Computed values

r²SCAN predicts that ReAuP$_4$ (#12) (ISPIN = 1) has a cell volume per atom of 17.1 A^3/atom.